Calculated properties

[HSE06] tetragonal Al4ScSb4P (I-4) (remark: doubtful: it includes the strain energy of another functional's geometry): energy of mixing from ScAl4P5 and ScAl4Sb5 in the I-4 structure = 37.14 meV/atom